Calculated properties

Formula, System, Method, Remark, Thermodynamic threshold energy at 0 K [eV]
dissociative electron attachment to gas-phase POF₃ yielding PF₃⁻ + O, -, ωB97M-V//ωB97X-D3(BJ), not checked against measurements, 5.80
TaH₂F₂⁺ + F + 2e⁻ channel in electron ionization of gaseous TaH₂F₃, -, CCSD(T)//ωB97X-D3(BJ), not checked against measurements, 13.83
gas-phase negative ion formation via e⁻ + CoF(CO) → Co(CO) + F⁻, -, ωB97M-V//ωB97X-D3(BJ), not checked against measurements; spin-contaminated, 2.19
"dissociative (e,2e) reaction of gas-phase SiClBr₂ leading to neutral SiClBr and the Br⁺ ion", -, r2SCAN-D4//ωB97X-D3(BJ), not checked against measurements, 14.29
gas-phase dissociative electron attachment e⁻ + TiCl4(NMe3) → TiCl3(NMe3) + Cl⁻, -, ωB97M-V//ωB97X-D3(BJ), not checked against measurements, -0.81
gas-phase dissociative electron attachment e⁻ + InMe2(NSi2H6) → InMe2⁻ + NSi2H6, -, r2SCAN-D4//ωB97X-D3(BJ), not checked against measurements, 2.26
electron-induced heterolytic cleavage GaO₂ → GaO⁺ + O⁻ in the gas phase, -, r2SCAN-D4//ωB97X-D3(BJ), not checked against measurements, 11.83
"dissociative (e,2e) reaction of gas-phase CH₂(SiCl₃)₂ leading to neutral SiCl₃CHSiCl₃ and the H⁺ ion", parent molecule: bis(trichlorosilyl)methane, B2GP-PLYP-D3(BJ)//ωB97X-D3(BJ), not checked against measurements, 17.77
the gas-phase dissociative ionization e⁻ + RuCpEt(CO) → RuEt(CO)⁺ (rearranged) + Cp + 2 e⁻, -, ωB97M-V//ωB97X-D3(BJ), not checked against measurements; a ground state's spin is unsure, 11.04
electron-induced heterolytic cleavage SiFBr₂ → SiBr₂⁺ + F⁻ in the gas phase, -, B2GP-PLYP-D3(BJ)//ωB97X-D3(BJ), not checked against measurements, 10.43
the gas-phase ion-pair formation e⁻ + TiF2Cl → TiFCl⁺ + F⁻ + e⁻, -, r2SCAN-D4//ωB97X-D3(BJ), not checked against measurements; an electronic state is unsure, 10.98
gas-phase dissociative ionization e⁻ + Mo(NtBu)(OH)2 → Mo(NtBu)(OH)⁺ + OH + 2 e⁻, -, PBE0-D3(BJ)//ωB97X-D3(BJ), not checked against measurements; a ground state's spin is unsure, 10.96
gas-phase dissociative ionization e⁻ + PdCp(allyl) → PdCp⁺ + allyl + 2 e⁻, -, r2SCAN-D4//ωB97X-D3(BJ), not checked against measurements, 9.81
gas-phase ion-pair formation e⁻ + Mo(iPrCp)H2 → MoH2⁺ (rearranged) + iPrCp⁻ + e⁻, -, ωB97M-V//ωB97X-D3(BJ), not checked against measurements, 8.80
the gas-phase dissociative ionization e⁻ + ReCl → Re⁺ + Cl + 2 e⁻, -, ωB97M-V//ωB97X-D3(BJ), "not checked against measurements; unsure, as CCSD(T) disagrees; includes a large, rough spin-orbit shift; a ground state's spin is unsure", 11.34
the gas-phase dissociative ionization e⁻ + TaO(OH)2 → Ta(OH)2 + O⁺ + 2 e⁻, -, r2SCAN-D4//ωB97X-D3(BJ), not checked against measurements; a ground state's spin is unsure, 21.75
TiF(OH)⁺ + F + 2e⁻ channel in electron ionization of gaseous TiF₂(OH), -, B2GP-PLYP-D3(BJ)//ωB97X-D3(BJ), not checked against measurements, 13.63
"dissociative (e,2e) reaction of gas-phase GaHBr₂ leading to neutral GaBr₂ and the H⁺ ion", -, PBE0-D3(BJ)//ωB97X-D3(BJ), not checked against measurements, 16.66
gas-phase dissociative ionization e⁻ + nBuNH2 → NH2CH2CH2 + C2H5⁺ + 2 e⁻, parent molecule: butylamine, r2SCAN-D4//ωB97X-D3(BJ), -, 11.61
gas-phase dissociative electron attachment e⁻ + SiF2(NHtBu) → SiF(NHtBu) + F⁻, -, ωB97M-V//ωB97X-D3(BJ), not checked against measurements, 1.03
gas-phase electron-impact dissociative ionization e + C₂H₅Cl → CH₂Cl⁺ + CH₃ + 2e, parent molecule: chloroethane, PBE0-D3(BJ)//ωB97X-D3(BJ), -, 12.53
the gas-phase dissociative electron attachment e⁻ + CF3COF → CF3⁻ + FCO, parent molecule: trifluoroacetyl fluoride, B2GP-PLYP-D3(BJ)//ωB97X-D3(BJ), not checked against measurements, 2.05
the gas-phase dissociative ionization e⁻ + ZnCl(NC4H8) → Zn(NC4H8) + Cl⁺ + 2 e⁻, ligand: pyrrolidino, r2SCAN-D4//ωB97X-D3(BJ), not checked against measurements, 17.53
electron-induced heterolytic cleavage RuF₂(CO)₂ → RuF(CO)₂⁺ + F⁻ in the gas phase, -, r2SCAN-D4//ωB97X-D3(BJ), not checked against measurements; a ground state's spin is unsure, 9.46
gas-phase reaction e + CrBr → Br⁺ + Cr + 2e, -, ωB97M-V//ωB97X-D3(BJ), "not checked against measurements; includes a large, rough spin-orbit shift", 14.98
gas-phase dissociative ionization e⁻ + ZnMe(OH) → ZnMe⁺ + OH + 2 e⁻, -, r2SCAN-D4//ωB97X-D3(BJ), not checked against measurements, 11.71
gas-phase dissociative electron attachment e⁻ + GaH2(NEt2) → GaH2⁻ + NEt2, -, B2GP-PLYP-D3(BJ)//ωB97X-D3(BJ), not checked against measurements, 2.41
gas-phase electron-impact dissociative ionization ReO₂(NH₂) + e⁻ → NH₂⁺ + ReO₂ + 2e⁻, -, B2GP-PLYP-D3(BJ)//ωB97X-D3(BJ), not checked against measurements, 15.90
the gas-phase dissociative electron attachment e⁻ + GeCl2(OtBu) → GeCl(OtBu)⁻ + Cl, -, r2SCAN-D4//ωB97X-D3(BJ), not checked against measurements, 1.21
the gas-phase dissociative ionization e⁻ + NiI → Ni⁺ + I + 2 e⁻, -, PBE0-D3(BJ)//ωB97X-D3(BJ), "not checked against measurements; includes a large, rough spin-orbit shift", 10.68
gas-phase dissociative electron attachment e⁻ + GeCl3(NHMe) → GeCl2(NHMe)⁻ + Cl, -, r2SCAN-D4//ωB97X-D3(BJ), not checked against measurements, 0.80
dissociative electron attachment to gas-phase SeO₂Br yielding SeO₂⁻ + Br, -, CCSD(T)//ωB97X-D3(BJ), not checked against measurements, -1.77